Simulation summary

An O atom (neighbours Ga at 1.82 Å (which has 4 O), Ga at 1.90 Å (4 O), In at 2.14 Å (5 O)) in amorphous In-Ga-O with In:Ga = 1:5 (quenched sample no. 8, free of defects, convolved with a 1 eV broadening function, energies calibrated on the observed peak of ZnO) was studied in LAK with a full core hole on r²SCAN geometries (remark: not checked against measurements; a learned potential made the glass), where its O K-edge absorption cross section at the 1st of 4 peaks equals 0.94 Mb, its O K-edge XAS intensity at the top of peak 2 of 4 (as a cross section) equals 1.19 Mb, its O K-edge absorption cross section at the 3rd of 4 peaks equals 0.57 Mb and its σ<sub>abs</sub> at the 4th of 4 O K-edge maxima equals 0.36 Mb. The mean spectrum of 64 random O atoms in amorphous In-Ga-O with In:Ga = 1:2 (defect-free model, absolute energies fixed by the experimental peak of ZnO, 1 eV broadening applied) was studied in r²SCAN with a full core hole (remark: not checked against measurements; a learned potential made the glass), where its height of the only peak in the O K-edge absorption cross-section equals 0.99 Mb. Within r²SCAN with half a core hole, an O atom (neighbours Ga at 1.89 Å (which has 4 O), Ga at 1.93 Å (4 O), Ga at 1.93 Å (4 O)) in amorphous In-Ga-Zn oxide (In:Ga:Zn = 1:4:1) (defect-free, quenched sample 1, 1 eV broadening, energy scale calibrated to ZnO's measured peak) (remark: not checked against measurements; a learned potential made the glass) is found to have an O K-edge absorption cross section at the 1st of 2 peaks of 1.48 Mb and an O K-edge XAS intensity at the top of peak 2 of 2 (as a cross section) of 1.38 Mb. An O atom (neighbours Ga at 1.80 Å (which has 4 O), Zn at 1.91 Å (4 O), Zn at 1.92 Å (4 O)) in amorphous multicomponent oxide with In, Ga and Zn cations in a mole ratio of 1:3:6 (quenched sample no. 6, free of defects, convolved with a 1 eV broadening function, energies calibrated on the observed peak of ZnO) was studied in r²SCAN with half a core hole (remark: not checked against measurements; a learned potential made the glass), where its O K-edge absorption cross section at the 1st of 4 peaks equals 1.18 Mb, its O K-edge XAS intensity at the top of peak 2 of 4 (as a cross section) equals 1.11 Mb, its O K-edge absorption cross section at the 3rd of 4 peaks equals 0.77 Mb and its σ<sub>abs</sub> at the 4th of 4 O K-edge maxima equals 0.57 Mb. Within r²SCAN with half a core hole, an O atom (neighbours Ga at 1.83 Å (which has 4 O), Zn at 1.94 Å (4 O), In at 2.11 Å (5 O); 3.02 Å from the defect) at an O vacancy (charge +2; the missing O was bonded to 1 In, 2 Ga and 1 Zn; nearest metals Ga at 2.1 Å, Ga at 2.3 Å, In at 2.7 Å, Ga at 3.0 Å and Zn at 3.0 Å) in amorphous multicomponent oxide with In, Ga and Zn cations in a mole ratio of 2:1:1 (broadening width 1 eV, energies corrected to reproduce the experimental peak in ZnO) (remark: not checked against measurements; a learned potential made the glass; includes a lasting rearrangement of the glass) is found to have an O K-edge absorption cross section at the 1st of 4 peaks of 0.91 Mb, an O K-edge XAS intensity at the top of peak 2 of 4 (as a cross section) of 0.87 Mb, an O K-edge absorption cross section at the 3rd of 4 peaks of 1.16 Mb and a σ<sub>abs</sub> at the 4th of 4 O K-edge maxima of 0.43 Mb. Within r²SCAN with half a core hole, an O atom (neighbours Zn at 1.95 Å (which has 4 O), In at 2.10 Å (6 O), In at 2.12 Å (6 O), Zn at 2.34 Å (5 O)) in amorphous In-Zn oxide (In:Zn = 1:1) (defect-free, quenched sample 5, 1 eV broadening, energy scale calibrated to ZnO's measured peak) (remark: not checked against measurements; a learned potential made the glass) is found to have an O K-edge absorption cross section at the 1st of 3 peaks of 1.19 Mb, an O K-edge XAS intensity at the top of peak 2 of 3 (as a cross section) of 0.93 Mb and an O K-edge absorption cross section at the 3rd of 3 peaks of 0.95 Mb. An O atom (neighbours Ga at 1.87 Å (which has 5 O), Zn at 1.93 Å (4 O), Zn at 2.00 Å (3 O); 3.2 Å from the defect) at an O vacancy (charge 0; the missing O was bonded to 1 Ga and 3 Zn; nearest metals Zn at 1.6 Å, Zn at 1.6 Å, Zn at 1.9 Å, Ga at 2.2 Å and Ga at 3.2 Å) in amorphous Ga-Zn oxide (Ga:Zn = 1:1) (1 eV broadening, energy scale calibrated to ZnO's measured peak) was studied in r²SCAN with a full core hole (remark: not checked against measurements; a learned potential made the glass), where its O K-edge absorption cross section at the 1st of 3 peaks equals 0.89 Mb, its O K-edge XAS intensity at the top of peak 2 of 3 (as a cross section) equals 0.98 Mb and its O K-edge absorption cross section at the 3rd of 3 peaks equals 0.53 Mb. Within LAK with a full core hole on r²SCAN geometries, an O atom (neighbours Ga at 2.01 Å (which has 6 O), In at 2.14 Å (5 O), In at 2.19 Å (6 O)) in amorphous multicomponent oxide with In, Ga and Zn cations in a mole ratio of 4:1:1 (defect-free quenched model 5 in its rearranged, lower-energy state, convolved with a 1 eV broadening function, energy axis calibrated on the observed ZnO peak) (remark: not checked against measurements; a learned potential made the glass) is found to have an O K-edge absorption cross section at the 1st of 5 peaks of 0.77 Mb, an O K-edge XAS intensity at the top of peak 2 of 5 (as a cross section) of 0.71 Mb, an O K-edge absorption cross section at the 3rd of 5 peaks of 0.62 Mb, a σ<sub>abs</sub> at the 4th of 5 O K-edge maxima of 0.70 Mb and a σ<sub>abs</sub> at the 5th of 5 O K-edge maxima of 0.38 Mb.